First-principles data

[PBEsol ΔSCF on r2SCAN+rVV10 geometries] amorphous SiO2 with 4.1 OH per nm², N atom (in C7H18NSi, which has no bond to the surface; bonded to H, 2 C and Si; donating an H bond to O) of reacted trimethyl(pyrrolidino)silane (turned into C7H18NSi (with H from the slab, with no bond to the surface)), coverage 0.69 per nm² (remark: its lab check passed, but had no case like this; one small patch, and a learned potential made the glass; the surface is metastable, as it has a lower form; other products may be lower): N 1s binding energy (referenced to the vacuum level of the adsorbate-free surface, calibrated to one measured line) = 405.82 eV
[r2SCAN ΔSCF on r2SCAN+rVV10 geometries] (0001) surface of β-Si3N4 with NH2 and NH coverages of 6.0 and 6.0 nm⁻², surface N atom (bonded to Si, and to W of the adsorbate; accepting an H bond from N; 0.1 Å below the adsorbate-free surface's top heavy atom) beside the adsorbed product of the step N-H* + WF6 → N-WF5* + HF, at a coverage of 0.67/nm² (remark: its lab check passed, but had no case like this; the product may have lower forms): N 1s binding energy (referenced to the vacuum level of the adsorbate-free surface, calibrated to one measured line) = 400.39 eV, N 1s chemical shift referenced to the substrate's own N 1s line = -0.03 eV, initial-state contribution to the N 1s core-level shift relative to the substrate peak = 0.12 eV, final-state term of ΔEB(N 1s) relative to the substrate peak = -0.15 eV